a-InZnO (In:Zn = 1:1), O atom (neighbours In at 2.04 Å (which has 5 O), In at 2.12 Å (5 O), In at 2.27 Å (6 O); 3.03 Å from the defect) at an O vacancy (charge +2; the missing O was bonded to 4 In; nearest metals In at 2.6 Å, In at 2.7 Å, In at 2.7 Å, In at 2.8 Å and Zn at 3.4 Å), spectrum broadened by 1 eV, photon energies calibrated using the experimental ZnO peak; r2SCAN with half a core hole (remark: such values missed their lab check; a learned potential made the glass; includes a lasting rearrangement of the glass); O K-edge onset energy (σ = 0.25 Mb): 530.83 eV; spectral centroid Ec of the oxygen K-edge absorption in the range 528 to 548 eV: 538.19 eV; position of the 1st of 3 absorption peaks at the O K edge: 533.0 eV; hν at the 2nd of 3 O K-edge absorption maxima: 535.1 eV; O K-edge XAS peak energy E_peak (3rd of 3): 538.7 eV
wurtzite AlN (P6_3mc), Si dopant on an Al site next to a missing N atom, total magnetic moment 1 μB for q = +3 and 0 μB for q = +2, metastable configuration at q = +3; HSE06 hybrid DFT (remark: one charge is never the lowest (negative U); the pair isn't bound at some charges; such values missed their lab check); E(q = +3, Req of q = +2) − E(q = +3, Req of q = +3): 1.09 eV; electron–phonon coupling strength (Huang–Rhys factor) in charge state +3, from the geometry of charge state +2: 29; 1D effective phonon energy ħΩ, charge +3, +3/+2 CCD: 32 meV; E(q = +2, Req of q = +3) − E(q = +2, Req of q = +2): 1.20 eV; electron–phonon coupling strength (Huang–Rhys factor) in charge state +2, from the geometry of charge state +3: 29; 1D effective phonon energy ħΩ, charge +2, +3/+2 CCD: 37 meV
low-cristobalite SiO2 (101) facet terminated by single silanols at 4.9/nm², I atom (in HIOSb; bonded to Sb; accepting an H bond from O) of the adsorbed product of the step O-SbI2* + H2O → O-SbI(OH)* + HI (earlier: SbI3 binds at O-H and loses I as HI), 0.61 nm⁻² coverage; HSE06 ΔSCF on r2SCAN+rVV10 geometries (remark: not checked against measurements; the product may have lower forms; less sure, as electrons probably drifted into a level that the hole pulls down); EB(I 3d5/2) − EB(I 3d5/2, I bonded to Sb in SbI3 gas): -0.02 eV
product complex of the gas-phase ligand exchange SiH2(CH3)(N(CH3)2) + Al(CH3)3 → SiH(CH3)2(N(CH3)2) + AlH(CH3)2, S = 0; PBE0-D3(BJ)//ωB97X-D3(BJ) (remark: not checked against measurements); enthalpy relative to the separated reactants at 298 K: -110.8 kJ mol⁻¹
ZB InP, N dopant on a P site next to a missing In atom, C3v-symmetric defect, net charge -3; HSE06 at r2SCAN's lattice; N–In separation averaged over 3 neighbours of the defect's nitrogen atom (64-site supercell, single-k-point sampling): 2.107 Å
a-InZnO (In:Zn = 1:5), In atom (bonded to 6 O at 2.13 to 2.33 Å), non-defective cell, melt-quench realization 6; r2SCAN with semicore states (remark: such values missed their lab check, which had only other elements; a learned potential made the glass); ¹¹⁵In quadrupole coupling C_Q (eQV_zz/h): -165 MHz
the aqueous cleavage of the Si-P bond of SiH2(OH)-PH2 (a cluster model of phosphorus-doped silicon) by OH⁻ with N(CH3)4⁺, 3 further explicit waters, etchant at 1 mol/L, its parts already together, associative path; r2SCAN-D4/SMD//B3LYP-D4 (remark: this method missed its lab check); Δ‡G at 25 °C (greatest increase from the reactants or any preceding local minimum): 55.3 kJ mol⁻¹; log₁₀(k_TST/s⁻¹) per bond (25 °C, [preassociated etchant] = 1 M): 3.1
the product complex of the gas-phase protolysis Zr(N(CH3)2)4 + HCOOH → Zr(N(CH3)2)3(HCOO) + HN(CH3)2, singlet; ωB97X-D3(BJ); molar entropy at 298 K and 1 bar referenced to the isolated reactants: -187.0 J/(mol K); total Hirshfeld charge of the reactant 1 fragment: 0.15 e
rutile TiO2 (P42/mnm), Fe on Ti's site, net spin 3 μB at charge +1 and 4 μB at charge 0; r2SCAN meta-GGA (remark: one charge is never the lowest (negative U); the spin is unsure; depends on the cell's size; such values missed their lab check); 1D effective phonon energy ħΩ, charge +1, +1/0 CCD: 33 meV; E(q = 0, Req of q = +1) − E(q = 0, Req of q = 0): 0.96 eV; electron–phonon coupling strength (Huang–Rhys factor) in charge state 0, from the geometry of charge state +1: 22; 1D effective phonon energy ħΩ, charge 0, +1/0 CCD: 37 meV; FWHM at 0 K of the luminescence from electron capture by a centre of charge +1: 0.52 eV
hydroxylated wurtzite ZnO(0001), with 5.6 bridging OH per nm², In atom (in C2H6InO; bonded to O and C, and to 2 O of the surface) of the adsorbed product of the step O-InEt2* + H2O → O-InEt(OH)* + C2H6 (earlier: InEt3 binds at O-H and loses Et as C2H6), coverage 0.92 per nm²; HSE06 ΔSCF on r2SCAN+rVV10 geometries (remark: its lab check passed, but had no case like this; the slab has an unscreened polarization field; the slab's own field lowers the top's lines by roughly 0.2 eV against the substrate's; its calibration, in a metal, may not carry over; the product may have lower forms); In 3d5/2 binding energy (referenced to the vacuum level of the adsorbate-free surface, calibrated to one measured line): 447.80 eV
amorphous 3:1:1 indium-gallium-zinc oxide, O atom (bonded to 3 In at 2.05 to 2.11 Å), non-defective cell, melt-quench realization 7; r2SCAN with semicore states (remark: such values missed their lab check; a learned potential made the glass); ¹⁷O quadrupolar coupling constant C_Q: 5.76 MHz
amorphous In-Ga-Zn oxide (In:Ga:Zn = 5:1:3), In atom (neighbours O at 2.05, 2.11, 2.15 and 2.18 Å; H at 1.77 Å; nearest metal Zn at 3.18 Å; 1.77 Å from the defect) at interstitial H (charge -1; as H on metal; nearest metals In at 1.8 Å, In at 2.0 Å, Zn at 2.5 Å, Zn at 2.7 Å and In at 2.9 Å); LAK ΔSCF on r2SCAN geometries (remark: not checked against measurements; a learned potential made the glass; usually not the lowest form at this charge; without the cell's charged background, about 0.2 eV higher per unit of positive charge); In 3d core-level binding energy shift relative to the In average in the defect-free film: -0.54 eV
NH2/NH-covered β-Si3N4(0001) (6.0/6.0 per nm²) after addition of HF at 0.7 per nm², recoil ejection of SiF(NH2) from the surface, SiF(NH2) with 2 Si-N bonds to the surface given a translational kick straight out along the normal, its Si starting 1.57 Å under the highest atom, in a 1.50 nm² cell at 0 K; RPBE on r2SCAN geometries (remark: not checked against measurements); neutral SiF(NH2) removal energy at frozen geometry: 7.43 eV
Ti substituting for W at the (103)[010] symmetric tilt grain boundary in C11b WSi2, one solute atom per 1.00 nm²; r2SCAN meta-GGA (remark: not checked against measurements); E_seg,min (from a substitutional site in bulk WSi2, negative if bound): -0.37 eV
amorphous HfO2 film on a monolayer of WSe2, O atom (bonded to 4 Hf at 2.07 to 2.44 Å; 5.1 Å from the defect's centre; 3.0 Å into the amorphous HfO2 from the interface) at an O vacancy (charge 0; 6.4 Å into the amorphous HfO2 from the interface) in a stack; HSE06 ΔSCF on HSE06+D3(BJ) geometries (remark: atoms' shifts narrowly missed their lab check; one small model of the interface); defect-induced shift in the O 1s binding energy of the same atom: -0.04 eV
HfZrO4 (Pc), interstitial N, net spin 0 μB at charge +3 and 1 μB at charge +2, in a metastable form at charge +2; r2SCAN + one-dimensional multiphonon theory with HSE06 coupling (remark: the carrier changes its orbital on the way; one vibration describes it poorly; from an extrapolated curve; near or past the s-wave limit, so it only shows fast capture; such values missed their lab check badly, and real capture can be far faster); direct MPE electron capture cross section at room temperature (initial charge +3): 1.9e-12 cm²